Computed values

| crystal | symmetry | system | method | remark | result |
|---|---|---|---|---|---|
| monoclinic WNbGeSi<sub>3</sub> | Pm, #6 | Si-site Ga (next to 4 Ge, 3 Nb, 1 Si and 2 W), 1 out of 12 | DFT-r2SCAN | - | density of states within about 0.4 eV of the Fermi energy 0.262 states/eV per atom |
| fcc Pd | - | - | DFT (LDA) | doubtful | density of states within about 0.4 eV of the Fermi energy 1.653 states/eV per atom |
| GaAlNAs | P3m1 | - | PBE+D3(BJ) | - | density of states within about 0.4 eV of the Fermi energy 0.144 states/eV per atom |
| rhombohedral ZrHfCN | R3m, #160 | neutral antisite Hf on the Zr sublattice, 28-site supercell | DFT-PBE | - | density of states within about 0.4 eV of the Fermi energy 0.238 states/eV per atom |
| rhombohedral titanium carbide (Ti<sub>8</sub>C<sub>5</sub>) | R-3m, #166 | - | DFT-r2SCAN | - | density of states within about 0.4 eV of the Fermi energy 0.466 states/eV per atom |
| rhombohedral strontium hafnium antimonide (SrHfSb<sub>2</sub>) | R-3m, #166 | Sb-site Ge, 1 out of 14 | DFT-r2SCAN | - | density of states within about 0.4 eV of the Fermi energy 0.202 states/eV per atom |
| Cr<sub>2</sub>VTiO<sub>4</sub>Cl<sub>4</sub> | - | two-dimensional structure | PBE+D2 | - | density of states within about 0.4 eV of the Fermi energy 0.418 states/eV per atom; spin polarization near the Fermi level 83.48 %; largest on-site spin moment 2.467 μB |
| MoN | P63/mmc | neutral H interstitial, 32-atom cell | DFT-r2SCAN | - | density of states within about 0.4 eV of the Fermi energy 0.389 states/eV per atom |
| rhombohedral bismuth ruthenium oxide (BiRuO<sub>3</sub>) | R3c, #161 | - | DFT-r2SCAN | - | density of states within about 0.4 eV of the Fermi energy 0.659 states/eV per atom |
| rutile CrO<sub>2</sub> | - | - | LAK | - | density of states within about 0.4 eV of the Fermi energy 0.218 states/eV per atom; spin polarization near the Fermi level 100 %; largest on-site spin moment 2.312 μB |
| monoclinic W<sub>3</sub>Ge<sub>2</sub>Si<sub>4</sub> | C2/m, #12 | Si-site Sb (next to 2 Ge, 3 Si and 5 W), 1 out of 12 | DFT (LDA) | - | density of states within about 0.4 eV of the Fermi energy 0.213 states/eV per atom |
| rhombohedral Mg-Au-Pb-Sn compound MgAu<sub>2</sub>PbSn<sub>2</sub> | R3m, #160 | Sn-site Ge (3-fold site), doped with 25% germanium | DFT-PBEsol | - | density of states within about 0.4 eV of the Fermi energy 0.392 states/eV per atom |
| cubic hafnium indium nitride (Hf<sub>3</sub>InN<sub>4</sub>) | Pm-3m, #221 | - | DFT-PBEsol | - | density of states within about 0.4 eV of the Fermi energy 0.275 states/eV per atom |
| cubic Ta | Im-3m, #229 | - | DFT-PBEsol | - | density of states within about 0.4 eV of the Fermi energy 1.273 states/eV per atom |
| tetragonal tungsten rhenium oxide (WReO<sub>6</sub>) | P4/mmm, #123 | neutral W vacancy, 32-site supercell | DFT-PBE | doubtful | density of states within about 0.4 eV of the Fermi energy 0.366 states/eV per atom |
| NaZnH3 | Pm-3m | - | WC | - | density of states within about 0.4 eV of the Fermi energy 0.063 states/eV per atom |
| AlNi | P4/mmm | - | DFT-PBEsol | - | density of states within about 0.4 eV of the Fermi energy 0.435 states/eV per atom; direction-averaged ω<sub>p</sub> 7.222 eV; ab-plane unscreened plasma frequency 7.277 eV; ħω_p,c 7.112 eV; direction-averaged ρλ 7.257 10⁻¹⁶ Ω m²; in-plane ρλ product 7.233 10⁻¹⁶ Ω m² |
| rhombohedral MoSi<sub>7</sub>C<sub>8</sub> | R3m, #160 | - | DFT-PBEsol | - | density of states within about 0.4 eV of the Fermi energy 0.121 states/eV per atom |
| trigonal Ti<sub>2</sub>Hf<sub>3</sub>Se<sub>6</sub>Te<sub>4</sub> | P3m1, #156 | neutral Hf vacancy (site 3 of 3), 45-site supercell | DFT (LDA) | - | density of states within about 0.4 eV of the Fermi energy 0.314 states/eV per atom |
| tetragonal Co-Ni-Cu-Al compound CoNiCuAl | I-4m2, #119 | neutral Ni vacancy, 32-site supercell | DFT-PBEsol | - | density of states within about 0.4 eV of the Fermi energy 1.061 states/eV per atom; spin polarization near the Fermi level -43.18 %; net spin magnetic moment per cell 6.854 μB; largest on-site spin moment 0.745 μB |
| TiCuAl4 | Cmmm | neutral Al-on-Cu antisite, 24-atom cell | SCAN | - | density of states within about 0.4 eV of the Fermi energy 0.476 states/eV per atom |
| Zr5AgSb3 | P63/mcm | Hf substituting for Zr (14-fold site), 10% Hf | AM05 | - | density of states within about 0.4 eV of the Fermi energy 0.653 states/eV per atom |
| orthorhombic tantalum tungsten molybdenum silicide (TaWMoSi<sub>6</sub>) | Fmm2, #42 | - | BLYP | doubtful: the average over energy may be far from the value at the Fermi level itself, and can even change the other way | density of states within about 0.4 eV of the Fermi energy 0.259 states/eV per atom |
| rock-salt NbC | - | Nb-site vanadium, 1 out of 16 | DFT-PBEsol | - | density of states within about 0.4 eV of the Fermi energy 0.382 states/eV per atom |
| orthorhombic NiGe(010) surface | Pnma, #62 | slab thickness = 6.9 Å | WC | - | density of states within about 0.4 eV of the Fermi energy 0.518 states/eV per atom |
| orthorhombic Ta-Mo-Co compound TaMoCo<sub>6</sub> | Amm2, #38 | - | DFT-r2SCAN | doubtful: the average over energy may be far from the value at the Fermi level itself, and can even change the other way | density of states within about 0.4 eV of the Fermi energy 0.690 states/eV per atom |
| cuprostibite (Cu<sub>2</sub>Sb) | - | Cu-site Pd (12-fold site), 1 out of 16 | DFT-PBE | - | density of states within about 0.4 eV of the Fermi energy 0.320 states/eV per atom |
| Mo₄SSeTe₆ | - | 2D sheet | DFT-r2SCAN | - | density of states within about 0.4 eV of the Fermi energy 0.299 states/eV per atom |
| hexagonal tantalum niobium nitride (Ta<sub>2</sub>NbN<sub>3</sub>) | P-6, #174 | neutral Ta vacancy (6-fold site), 36-site supercell | DFT (LDA) | - | density of states within about 0.4 eV of the Fermi energy 0.202 states/eV per atom |
| rhombohedral copper zinc gallium selenide (CuZn<sub>2</sub>GaSe<sub>4</sub>) | R3m, #160 | at a (0001) biaxial strain of +1%, indices referred to the ordered structure's axes | DFT-PBEsol | - | density of states within about 0.4 eV of the Fermi energy 0.214 states/eV per atom |
| trigonal WNbSe<sub>3</sub>Te | P3m1, #156 | neutral Se vacancy (site 2 of 3), 24-site supercell | PBE+D3(BJ) | doubtful | density of states within about 0.4 eV of the Fermi energy 0.346 states/eV per atom |
| W2Mo2Ge3Si5 | Amm2 | - | DFT-PBE | - | density of states within about 0.4 eV of the Fermi energy 0.167 states/eV per atom |